Simulation summary

| compound | system | theory | spin-up minus spin-down electron count in the atom's Voronoi cell [electrons] |
|---|---|---|---|
| m-HfO₂ | substitutional Ir on the Hf site, charge 0, spin 1/2, about C1 symmetry, nucleus: Ir with 6 O at 1.94 to 2.13 Å, part of the defect and with the most spin | DD-PBE0 on HSE06 geometries | 0.741 |
| 4H-SiC | defect pair of substitutional B on the Si site and substitutional Cl on the C site, 4H polytype, charge +1, spin 1/2, on the hexagonal site of C and the quasi-cubic site of Si, about C1 symmetry, nucleus: Si with 4 C at 1.87 to 1.90 Å, 3.14 Å from the atom with the most spin | r2SCAN on HSE06 geometries | 0.013 |